Computed values

1. beta-Ga2O3, defect pair of gallium-site iron and oxygen-site sulfur (Fe_{Ga}–S_{O}), charge 0, spin 5/2, on the O site with 3 Ga at a mean 1.91 Å and the Ga site with 6 O at a mean 2.00 Å, about C1 symmetry, nucleus: S with 2 Ga at 2.18 to 2.28 Å and 1 Fe at 2.31 Å, part of the defect, 2.31 Å from the atom with the most spin: r²SCAN on HSE06 geometries e²Qq/h of ³³S -7.86 MHz, spin-up minus spin-down electron count in the atom's Voronoi cell 0.154 electrons